ordered Ag2GeTe0.5S2.5 (space group Cm) by r2SCAN => mean nearest-neighbour (NN) separation for sulfur 2.217 angstrom, mean nearest-neighbour (NN) separation for tellurium 2.607 angstrom
Ag3C3N3Te2S (space group Cm) by HSE06 => mean nearest-neighbour (NN) separation for sulfur 1.663 angstrom, mean nearest-neighbour (NN) separation for tellurium 2.036 angstrom
LuNbS4 (space group C2/c) by r2SCAN => mean nearest-neighbour (NN) separation for sulfur 2.401 angstrom
K4H4TeS3 (space group P1) by PBEsol => mean nearest-neighbour (NN) separation for sulfur 2.258 angstrom
Ag4C2S5O (space group P1) by r2SCAN => mean nearest-neighbour (NN) separation for sulfur 1.731 angstrom
Li2AcBSeS3 (space group Cm) by r2SCAN => mean nearest-neighbour (NN) separation for sulfur 1.937 angstrom, mean nearest-neighbour (NN) separation for selenium 2.114 angstrom